DFT results

Task: estimate the r2SCAN ΔSCF result for an O atom (neighbours Zn at 1.94 Å (which has 4 O), In at 2.07 Å (5 O), In at 2.11 Å (5 O); 2.54 Å from the defect) at interstitial H (charge -1; as H on metal; nearest metals Ga at 1.6 Å, In at 2.2 Å, Zn at 2.5 Å, In at 3.4 Å and Ga at 3.5 Å) in amorphous In-Ga-Zn-O (In:Ga:Zn = 1:1:4) (remark: not checked against measurements; a learned potential made the glass; usually not the lowest form at this charge; includes a lasting rearrangement of the glass; without the cell's charged background, about 0.2 eV higher per unit of positive charge).
Answer: core-level O 1s binding-energy shift (relative to its element's mean in the defect-free film) -0.58 eV

Task: estimate the PBEsol ΔSCF on r2SCAN geometries result for a pair made of a C-for-Si substitution and interstitial H in low quartz (silica) (charge +1, atom: O with 1 C at 1.29 Å and 1 Si at 1.70 Å, 1.3 Å from the defect) (remark: such values missed their lab check).
Answer: core-level O 1s binding-energy shift (relative to the perfect crystal) 2.84 eV

Task: estimate the r2SCAN ΔSCF on r2SCAN+rVV10 geometries result for an O atom (in Cl3MoO; bonded to Mo, and to Si of the surface) of reacted MoOCl4 (split into Cl3MoO (on Ni and Si) and Cl (on Si)) on bare NiSi(010), in the setting Pnma, whose b is the shortest axis (coverage 0.89 per nm²) (remark: not checked against measurements; the thin slab distorts; the surface is metastable, as it has a lower form; other products may be lower).
Answer: core-level O 1s binding-energy shift (relative to O bonded to Mo in gaseous MoOCl4, after adding the adsorbate-free surface's work function) -4.00 eV, initial-state part of the O 1s shift (relative to O bonded to Mo in gaseous MoOCl4, after adding the adsorbate-free surface's work function) -1.99 eV and final-state (screening) part of the O 1s shift (relative to O bonded to Mo in gaseous MoOCl4, after adding the adsorbate-free surface's work function) -2.01 eV

Task: estimate the HSE06 ΔSCF on r2SCAN geometries result for a hydroxyl's O at interstitial H (charge -1; with two electrons trapped on metals) in amorphous In-Ga-Zn-O (In:Ga:Zn = 4:2:3) (remark: a learned potential made the glass; without the cell's charged background, about 0.2 eV higher per unit of positive charge; most sites may ionize in a larger cell; some sites include a lasting rearrangement of the glass; most sites are probably less stable than at charge +1).
Answer: core-level O 1s binding-energy shift (relative to its element's mean in the defect-free film, mean over 23 sites) 1.08 eV, core-level O 1s binding-energy shift (relative to its element's mean in the defect-free film, lowest of 23 sites) 0.51 eV, core-level O 1s binding-energy shift (relative to its element's mean in the defect-free film, highest of 23 sites) 1.90 eV, core-level O 1s binding-energy shift (relative to its element's mean in the defect-free film, mean over the 3 sites where it's bonded to 1 Ga and 1 Zn) 1.29 eV, core-level O 1s binding-energy shift (relative to its element's mean in the defect-free film, mean over the 4 sites where it's bonded to 2 In) 0.88 eV and core-level O 1s binding-energy shift (relative to its element's mean in the defect-free film, mean over the 5 sites where it's bonded to 2 In and 1 Zn) 0.98 eV

Task: estimate the r2SCAN ΔSCF result for an O atom (of a hydroxyl; neighbours In at 2.08 Å (which has 5 O), In at 2.26 Å (6 O), In at 2.59 Å (5 O); H at 0.986 Å; 0.99 Å from the defect) at interstitial H (charge -1; as a hydroxyl; nearest metals In at 2.6 Å, In at 2.6 Å, In at 2.7 Å, Ga at 2.8 Å and In at 2.8 Å) in amorphous In-Ga-Zn-O (In:Ga:Zn = 2:2:1) (remark: a learned potential made the glass; it may ionize in a larger cell; metals trap two of the electrons, and in HSE06 such forms are almost never as stable as charge +1; without the cell's charged background, about 0.2 eV higher per unit of positive charge).
Answer: core-level O 1s binding-energy shift (relative to its element's mean in the defect-free film) 0.97 eV

Task: estimate the r2SCAN ΔSCF result for an O atom (neighbours Zn at 1.94 Å (which has 4 O), Zn at 2.03 Å (4 O), In at 2.10 Å (6 O), Zn at 2.13 Å (4 O)) in amorphous In-Ga-Zn-O (In:Ga:Zn = 2:1:3) (quenched, defect-free, sample ID 2) (remark: not checked against measurements; a learned potential made the glass).
Answer: core-level O 1s binding-energy shift (relative to its element's mean in the defect-free film) 0.03 eV

Task: estimate the HSE06 ΔSCF on r2SCAN geometries result for an O atom (neighbours Ga at 1.87 Å (which has 4 O), Zn at 1.96 Å (4 O), In at 2.21 Å (6 O), In at 2.59 Å (6 O)) in amorphous In-Ga-Zn-O (In:Ga:Zn = 2:1:1) (quenched, defect-free, sample ID 7) (remark: not checked against measurements; a learned potential made the glass).
Answer: core-level O 1s binding-energy shift (relative to its element's mean in the defect-free film) 0.17 eV

Q: What does PBEsol ΔSCF on r2SCAN+rVV10 geometries give for an O atom (bonded to C, and to Ga of the surface) of intact adsorbed acetic acid on clean GaN(10-10) (adsorbed at an areal density of 1.01/nm²) (remark: not checked against measurements; at best metastable, as a reacted form is lower)?
A: The core-level O 1s binding-energy shift (relative to O bonded to C in gaseous AcOH) is -2.90 eV.

Task: estimate the HSE06 ΔSCF on r2SCAN geometries result for an O atom (of a hydroxyl; neighbours Ga at 1.84 Å (which has 4 O), In at 2.13 Å (5 O); H at 1.055 Å; 1.05 Å from the defect) at an O vacancy holding two H (charge +2; as one H on metal and a hydroxyl; the missing O was bonded to 3 In; nearest metals In at 2.0 Å, In at 2.1 Å, In at 2.3 Å, Zn at 3.1 Å and In at 3.2 Å) in amorphous InGaZnO4 (a-InGaZnO4) (remark: a learned potential made the glass; without the cell's charged background, about 0.2 eV higher per unit of positive charge).
Answer: core-level O 1s binding-energy shift (relative to its element's mean in the defect-free film) 1.16 eV

Q: What does PBEsol ΔSCF on r2SCAN+rVV10 geometries give for an O atom (bonded to C and Hf, and to Ti of the surface; one of 4 alike) of intact adsorbed Hf(OMe)4 on clean TiN(100) (adsorbed at an areal density of 0.86/nm²) (remark: not checked against measurements; the hole is probably overscreened in this small cell)?
A: The core-level O 1s binding-energy shift (relative to O bonded to C and Hf in gaseous Hf(OMe)4, after adding the adsorbate-free surface's work function) is -1.61 eV.

Task: estimate the r2SCAN ΔSCF on HSE06+D3(BJ) geometries result for an O atom (bonded to 3 Hf at 2.06 to 2.11 Å; 1.5 Å into the amorphous HfO2 from the interface) in a stack of monolayer MoS2 capped with amorphous HfO2 (remark: atoms' shifts narrowly missed their lab check; one small model of the interface).
Answer: core-level O 1s binding-energy shift (relative to the mean line inside the amorphous HfO2) -0.16 eV

Task: estimate the HSE06 ΔSCF on r2SCAN geometries result for an O atom (neighbours Ga at 1.92 Å (which has 6 O), In at 2.08 Å (6 O), In at 2.13 Å (5 O); 3.02 Å from the defect) at interstitial H (charge -1; as H on metal; nearest metals In at 1.8 Å, Ga at 2.1 Å, Ga at 3.1 Å, Ga at 3.4 Å and Ga at 3.7 Å) in amorphous In-Ga mixed oxide with a molar In-to-Ga ratio of 1:2 (remark: not checked against measurements; a learned potential made the glass; usually not the lowest form at this charge; without the cell's charged background, about 0.2 eV higher per unit of positive charge).
Answer: core-level O 1s binding-energy shift (relative to its element's mean in the defect-free film) -1.35 eV

Task: estimate the r2SCAN ΔSCF on HSE06 geometries result for an O atom (bonded to 1 Si at 1.68 Å, 1 Ga at 1.90 Å and 1 Zn at 2.07 Å; bonded to the added Si; 3.7 Å into the amorphous InGaZn4O7 from the interface) at Si on Zn's site with added H (charge +3; 2.3 Å into the amorphous InGaZn4O7 from the interface) in a stack of a-Al2O3/a-InGaZn4O7 stack (remark: atoms' shifts narrowly missed their lab check; one small model of the interface; includes a wider rearrangement of the stack).
Answer: core-level O 1s binding-energy shift (relative to the same atom without the defect) 2.18 eV

Q: What does HSE06 ΔSCF give for an O atom (bonded to 1 Ge at 1.73 Å and 2 Hf at 2.11 to 2.37 Å; 1.1 Å into the amorphous HfO2 from the interface) in a stack of HfO2 layer on the (001) surface of germanium (remark: atoms' shifts narrowly missed their lab check; one small model of the interface)?
A: The core-level O 1s binding-energy shift (relative to the mean line inside the amorphous HfO2) is 0.13 eV.

Task: estimate the r2SCAN ΔSCF on HSE06 geometries result for an O atom (bonded to 2 Ga at 1.86 to 1.98 Å and 1 In at 2.22 Å; 2.5 Å from the defect's centre; 2.4 Å into the amorphous InGa3Zn2O8 from the interface) at an O vacancy (charge +2; 2.5 Å into the amorphous InGa3Zn2O8 from the interface) in a stack of a-HfO2/a-InGa3Zn2O8 stack (remark: atoms' shifts narrowly missed their lab check; one small model of the interface; includes a wider rearrangement of the stack).
Answer: core-level O 1s binding-energy shift (relative to the mean line inside the amorphous InGa3Zn2O8 without the defect) 0.06 eV

Q: What does HSE06 ΔSCF on r2SCAN geometries give for an As-for-O substitution in alpha-alumina in R-3c, No. 167 (charge -1, atom: O with 4 Al at 1.78 to 2.20 Å, 2.8 Å from the defect) (remark: such values missed their lab check)?
A: The core-level O 1s binding-energy shift (relative to the perfect crystal) is -1.19 eV.

Q: What does LAK ΔSCF on r2SCAN geometries give for an O atom (neighbours Ga at 1.83 Å (which has 4 O), Ga at 1.88 Å (4 O), Ga at 2.14 Å (5 O)) in amorphous In-Ga oxide (In:Ga = 1:5) (defect-free, quenched sample 2) (remark: not checked against measurements; a learned potential made the glass)?
A: The core-level O 1s binding-energy shift (relative to its element's mean in the defect-free film) is 0.11 eV.

Task: estimate the HSE06 ΔSCF on r2SCAN geometries result for an O atom (neighbours Ga at 1.81 Å (which has 5 O), Ga at 1.83 Å (4 O), Zn at 1.92 Å (4 O); 3.01 Å from the defect) at an O vacancy holding one H (charge -1; as H on metal; the missing O was bonded to 2 Ga and 1 Zn; nearest metals Ga at 1.7 Å, Zn at 1.8 Å, Ga at 2.5 Å, Zn at 3.1 Å and Zn at 3.3 Å) in amorphous Ga-Zn mixed oxide with a molar Ga-to-Zn ratio of 1:5 (remark: not checked against measurements; a learned potential made the glass; metals trap two of the electrons, and in HSE06 such forms are almost never as stable as charge +1; without the cell's charged background, about 0.2 eV higher per unit of positive charge).
Answer: core-level O 1s binding-energy shift (relative to its element's mean in the defect-free film) -0.39 eV

Task: estimate the HSE06 ΔSCF on r2SCAN+rVV10 geometries result for an O atom (in C5MoO5; bonded to C; O-C 1.14 Å; one of 2 alike) of the adsorbed product of the step Mo(CO)6 → Mo(CO)5* + CO on hydroxyl-covered monoclinic HfO2(-111) with OH densities of 2.3 nm⁻² (terminal) and 2.3 nm⁻² (bridging) (adsorbed at an areal density of 0.76/nm²) (remark: not checked against measurements; the product may have lower forms).
Answer: core-level O 1s binding-energy shift (relative to O bonded to C in gaseous hexacarbonylmolybdenum) -1.09 eV

Q: What does LAK ΔSCF on r2SCAN geometries give for an O atom (neighbours Ga at 1.92 Å (which has 4 O), Ga at 1.99 Å (4 O), Ga at 2.07 Å (5 O), Zn at 2.16 Å (4 O)) in amorphous In-Ga-Zn-O (In:Ga:Zn = 1:3:2) (quenched, defect-free, sample ID 5) (remark: not checked against measurements; a learned potential made the glass)?
A: The core-level O 1s binding-energy shift (relative to its element's mean in the defect-free film) is 0.69 eV.

Q: What does PBEsol ΔSCF on HSE06 geometries give for an O atom (bonded to 1 Si at 1.61 Å and 2 Hf at 2.17 to 2.21 Å; 0.5 Å into the amorphous HfO2 from the SiO2/HfO2 interface nearest the channel's lower face) in a stack of HfO2/nitrided SiO2 on Si(001) (remark: atoms' shifts narrowly missed their lab check; one small model of the interface; a final state kept from drawing electrons into an empty level; includes this model's interface dipole)?
A: The core-level O 1s binding-energy shift (relative to the mean line inside the amorphous SiO2 on the channel's upper face) is -0.15 eV, the initial-state part of the O 1s shift (relative to the mean line inside the amorphous SiO2 on the channel's upper face) is 0.25 eV and the final-state (screening) part of the O 1s shift (relative to the mean line inside the amorphous SiO2 on the channel's upper face) is -0.40 eV.

Task: estimate the PBEsol ΔSCF on r2SCAN geometries result for a Ta-for-Sn substitution in rutile tin dioxide in P4_2/mnm, No. 136 (charge +1, atom: O with 1 Ta at 2.00 Å and 2 Sn at 2.11 to 2.12 Å, 2.0 Å from the defect) (remark: such values missed their lab check).
Answer: core-level O 1s binding-energy shift (relative to the perfect crystal) 0.51 eV

Task: estimate the r2SCAN ΔSCF on r2SCAN+rVV10 geometries result for an O atom (in OH; bonded to H, and to Si of the surface) of reacted acetylacetone (enol) (split into C5H7O (on Si) and OH (on Si)) on bare Si(100) p(2×2) surface with tilted dimers (adsorbed at an areal density of 0.85/nm²) (remark: not checked against measurements; other products may be lower).
Answer: core-level O 1s binding-energy shift (relative to O bonded to H and C in gaseous Hacac) -1.60 eV, initial-state part of the O 1s shift (relative to O bonded to H and C in gaseous Hacac) 0.19 eV and final-state (screening) part of the O 1s shift (relative to O bonded to H and C in gaseous Hacac) -1.79 eV

Task: estimate the r2SCAN ΔSCF result for interstitial H in rhombohedral LaAlO3 in R-3c (charge +1, atom: O with 1 H at 0.98 Å, 2 Al at 1.97 to 2.07 Å and 4 La at 2.56 to 3.01 Å, 1.0 Å from the defect) (remark: such values missed their lab check).
Answer: core-level O 1s binding-energy shift (relative to the perfect crystal) 2.48 eV, initial-state part of the O 1s shift (relative to the perfect crystal) 1.95 eV and final-state (screening) part of the O 1s shift (relative to the perfect crystal) 0.53 eV

Task: estimate the HSE06 ΔSCF on r2SCAN geometries result for an O atom (neighbours Ga at 1.86 Å (which has 4 O), Ga at 1.89 Å (5 O), Ga at 1.94 Å (5 O)) in amorphous Ga2O3 (a-Ga2O3) (quenched, defect-free, sample ID 1) (remark: not checked against measurements; a learned potential made the glass).
Answer: core-level O 1s binding-energy shift (relative to its element's mean in the defect-free film) 0.38 eV

Task: estimate the r2SCAN ΔSCF on HSE06 geometries result for an O atom (bonded to 1 B at 1.37 Å and 1 Si at 1.61 Å with an angle of 129°; bonded to the added B; 4.2 Å into the amorphous SiO2 from the interface) at a Si dangling bond (backed by three O) with B in place of the Si (charge 0; 3.3 Å into the amorphous SiO2 from the interface) in a stack of SiO2 layer on the (001) surface of silicon (remark: atoms' shifts narrowly missed their lab check; one small model of the interface).
Answer: core-level O 1s binding-energy shift (relative to the mean line inside the amorphous SiO2 without the defect) -0.05 eV

Q: What does HSE06 ΔSCF give for an O atom (bonded to 3 Ga at 1.85 to 1.95 Å; 6.0 Å into the β-Ga2O3 from the interface) in a stack of amorphous SiO2 on β-Ga2O3(-201) (remark: atoms' shifts narrowly missed their lab check; one small model of the interface)?
A: The core-level O 1s binding-energy shift (relative to the mean line inside the β-Ga2O3) is -0.26 eV.

Q: What does PBEsol ΔSCF on r2SCAN geometries give for a pair made of an O interstitial and an O interstitial in HfZrO4 (HZO) in Pc, No. 7 (polar orthorhombic phase, Hf and Zr in alternate (001) planes, charge +2, on the O site with 2 Hf at 2.04 to 2.13 Å and 1 Zr at 2.17 Å and the O site with 2 Zr at 2.04 to 2.16 Å and 1 Hf at 2.13 Å, atom: O with 1 O at 1.47 Å, 1 Hf at 2.04 Å and 1 Zr at 2.19 Å, part of the defect) (remark: such values missed their lab check)?
A: The core-level O 1s binding-energy shift (relative to the mean over O's sites in the perfect crystal) is 2.57 eV.

Q: What does PBEsol ΔSCF on r2SCAN+rVV10 geometries give for an O atom (bonded to 2 O, and to Al of the surface) of intact adsorbed O3 on bare Al(111) (coverage 0.91 per nm²) (remark: not checked against measurements; at best metastable, as a reacted form is lower)?
A: The core-level O 1s binding-energy shift (relative to O bonded to 2 O in gaseous O3, after adding the adsorbate-free surface's work function) is -9.65 eV.

Q: What does LAK ΔSCF on r2SCAN geometries give for an O atom (neighbours Ga at 1.85 Å (which has 4 O), Zn at 1.94 Å (4 O), Zn at 2.09 Å (4 O), Zn at 2.14 Å (2 O); 2.93 Å from the defect) at an O vacancy (charge 0; the missing O was bonded to 1 Ga and 2 Zn; nearest metals Zn at 1.3 Å, Ga at 1.8 Å, Zn at 2.8 Å, Ga at 3.0 Å and Zn at 3.1 Å) in amorphous Ga-Zn oxide (Ga:Zn = 2:1) (remark: not checked against measurements; a learned potential made the glass; includes a lasting rearrangement of the glass)?
A: The core-level O 1s binding-energy shift (relative to its element's mean in the defect-free film) is -0.01 eV.

Q: What does r2SCAN ΔSCF give for an O atom (neighbours Ga at 1.89 Å (which has 4 O), Zn at 2.00 Å (3 O), In at 2.20 Å (6 O), In at 2.41 Å (6 O); 2.61 Å from the defect) at an O vacancy holding one H (charge +1; as H on metal; the missing O was bonded to 3 In and 1 Zn; nearest metals Zn at 1.7 Å, In at 2.2 Å, In at 2.5 Å, In at 2.6 Å and In at 3.4 Å) in amorphous In-Ga-Zn-O (In:Ga:Zn = 3:1:2) (remark: not checked against measurements; a learned potential made the glass; includes a lasting rearrangement of the glass; without the cell's charged background, about 0.2 eV higher per unit of positive charge)?
A: The core-level O 1s binding-energy shift (relative to its element's mean in the defect-free film) is 0.37 eV.

Q: What does r2SCAN ΔSCF on r2SCAN+rVV10 geometries give for an O atom (bonded to O, and to Si of the surface; one of 2 alike) of intact adsorbed O2 on uncovered (111) face of CoSi2 with a terminal silicon–cobalt–silicon trilayer (adsorbed at an areal density of 0.91/nm²) (remark: not checked against measurements; at best metastable, as a reacted form is lower; a bond of the surface opens)?
A: The core-level O 1s binding-energy shift (relative to O bonded to 2 H in gaseous H2O, after adding the adsorbate-free surface's work function) is -3.83 eV, the initial-state part of the O 1s shift (relative to O bonded to 2 H in gaseous H2O, after adding the adsorbate-free surface's work function) is 1.76 eV and the final-state (screening) part of the O 1s shift (relative to O bonded to 2 H in gaseous H2O, after adding the adsorbate-free surface's work function) is -5.59 eV.